Simulation summary

Sr2NF(11-20) slab (R-3m, #166), 7.6 Å thick by PBE → mean nearest-neighbor separation 2.445 Å, film thickness measured between the outermost atomic centers 5.601 Å, minimum distance between any two atoms 2.408 Å
ordered Mg0.5Zn0.5Te(11-20) slab (R3m, #160), 6.6 Å thick by PBEsol → mean nearest-neighbor separation 2.631 Å, film thickness measured between the outermost atomic centers 4.906 Å, minimum distance between any two atoms 2.567 Å
NbSi3C4(11-20) slab (R3m, #160), 4.7 Å thick by r2SCAN → mean nearest-neighbor separation 1.847 Å, film thickness measured between the outermost atomic centers 3.312 Å, minimum distance between any two atoms 1.786 Å
WGeSi(100) slab (Ibam, #72), 4.0 Å thick by PBEsol → mean nearest-neighbor separation 2.535 Å, film thickness measured between the outermost atomic centers 2.726 Å, minimum distance between any two atoms 2.455 Å
ordered Mg0.6Zn0.4O(100) slab (C2/m, #12), 4.3 Å thick by PBEsol → mean nearest-neighbor separation 1.886 Å, film thickness measured between the outermost atomic centers 3.254 Å, minimum distance between any two atoms 1.839 Å
Pt2Si (I4/mmm), (100) surface, 7.9 Å film by PBEsol → mean nearest-neighbor separation 2.432 Å, film thickness measured between the outermost atomic centers 5.984 Å, minimum distance between any two atoms 2.409 Å
ordered Ga0.8Al0.2P(100) slab (Imm2, #44), 7.8 Å thick by r2SCAN → mean nearest-neighbor separation 2.331 Å, film thickness measured between the outermost atomic centers 6.194 Å, minimum distance between any two atoms 2.318 Å
γ-TiAl (P4/mmm), (110) surface, 10.0 Å film by PBE → mean nearest-neighbor separation 2.789 Å, film thickness measured between the outermost atomic centers 7.910 Å, minimum distance between any two atoms 2.773 Å
Pt2Mo-type MoNi2(001) slab, 3.8 Å thick by PBEsol → mean nearest-neighbor separation 2.542 Å, film thickness measured between the outermost atomic centers 2.534 Å, minimum distance between any two atoms 2.534 Å
wurtzite HgSe(11-20) slab, 8.7 Å thick by PBEsol → mean nearest-neighbor separation 2.601 Å, film thickness measured between the outermost atomic centers 6.905 Å, minimum distance between any two atoms 2.586 Å
TiGe2O6 (C222, #21) by PBE (remark: doubtful) → mean nearest-neighbor separation 1.761 Å, mean separation ⟨d⟩ between germanium and its 4 closest neighbors 1.756 Å
ordered TaW0.5Mo0.5N2(010) slab (Cm, #8), 7.6 Å thick by PBEsol → mean nearest-neighbor separation 1.988 Å, film thickness measured between the outermost atomic centers 6.766 Å, minimum distance between any two atoms 1.925 Å